r²SCAN run on Ni₄RhZn₅ (P4/mmm, No. 123) finished: reflectance at a wavelength of 450 nm = 47 %, reflectance at a wavelength of 550 nm = 56 %, reflectance at a wavelength of 633 nm = 60 %, reflectance at a wavelength of 650 nm = 61 %
r²SCAN run on MoO₇TeZn₂ (P2₁, No. 4) finished: electron occupation of the 5p subshell per tellurium atom = 1.9, normalized first moment of the occupied Te 5p projected density of states about the VBM = -3.78 eV, electron occupation of the 2p subshell per oxygen atom = 5.0, normalized first moment of the occupied O 2p projected density of states about the VBM = -2.41 eV